Computed values

* CeB12H12 [P31c, No. 159]: r2SCAN shifted to the HSE06 gap computed excess of the optical onset over the energy gap 0.02 eV, threshold energy for direct absorption of 10 per micrometer 1.15 eV, direct absorption coefficient at 589 nm 6.1 per μm, photovoltaic efficiency limit of a 0.5 μm film from direct optical transitions 31.9 %
* TmHg [Pm-3m, No. 221]: r²SCAN occupation n_5d per Tm atom 2.4, occupied Tm 5d band center relative to the Fermi level -2.37 eV, occupation n_5d per Hg atom 9.8, occupied Hg 5d band center relative to the Fermi level -7.94 eV
* Fr2NaLuCl6 [Fm-3m, No. 225]: r2SCAN+rVV10 computed smallest direct band-gap energy Eg,dir 5.97 eV, computed Eg^SOC 5.88 eV, computed minimum vertical band gap in the presence of SOC 5.88 eV
* HfFeGe [Pnma, No. 62]: r²SCAN V/N 15.7 Å³/atom